First-principles data

Ag3 Ba2 In1 (#8) by DFT (r2SCAN) => Re εr at 633 nm wavelength -6.8, ε″(633 nm) 15